Computed values

RPA@r2SCAN run on In (space group Cmcm) finished: energy relative to the I4/mmm structure = 9.80 meV/atom
GGA-PBEsol run on Au2MgSiTe4 (space group I-4) finished: volume = 29.9 Å³ per atom
PET-OMat-S (machine-learned potential) run on CaCu4In (space group F-43m) finished: lowest optical phonon at the zone centre (negative if imaginary) = 99.75 cm⁻¹
GGA-PBEsol run on Sc2S2Te (space group Immm), (100) biaxial strain, ε = +3% finished: energy relative to the unstrained cell = 15.85 meV/atom, mean in-plane stress, positive in tension = 3.311 GPa
GGA-PBEsol run on NaRhSe2 (space group R-3m) finished: volume = 20.1 Å³ per atom
r²SCAN run on Sc6InAgZn4 (space group I4/mmm) finished: volume = 19.4 Å³ per atom
MACE-MPA-0 (machine-learned potential) run on K3Ta2BiO9 (space group P-3m1), (0001) biaxial strain, ε = +1.5% finished: volume = 14.1 Å³ per atom
SCAN run on IrAgSn4 (space group P4/mmm) finished: density of states within about 0.2 eV of the Fermi level = 0.355 states/eV per atom
r²SCAN run on Sr2Ni2InSn5 (space group Amm2) finished: formation energy = -0.44 eV per atom
GGA-PBEsol run on BaAl2Si2 (space group P-3m1) (remark: without LO-TO splitting) finished: highest zone-center phonon frequency = 358 cm⁻¹
r2SCAN+D3(BJ) run on SrZnAsI (space group R-3m) finished: lattice constant a = 4.311 Å, lattice constant c = 43.99 Å, density = 4.994 g/cm³, mean distance to the nearest neighbour = 2.867 Å
GGA-PBEsol run on MgZn3S3Se (space group Amm2), ε_biax = -3% in the (001) plane, all other strains zero finished: energy relative to the unstrained cell = 18.65 meV/atom, mean in-plane stress, positive in tension = -5.101 GPa
BEEF-vdW run on SrAl2PtPb (space group I4mm) (remark: doubtful: it includes the strain energy of another functional's geometry) finished: formation energy = -0.57 eV per atom
r²SCAN run on In2GaBAs4 (space group Pmm2) finished: formation energy = -0.15 eV per atom
r²SCAN run on MgCdSe2 (space group P-4m2), (100) biaxial strain, ε = +0.75% finished: energy relative to the unstrained cell = 0.765 meV/atom, mean in-plane stress, positive in tension = 0.593 GPa
r²SCAN run on SrHfO3 (space group C2/m) (remark: without LO-TO splitting) finished: highest zone-center phonon frequency = 661 cm⁻¹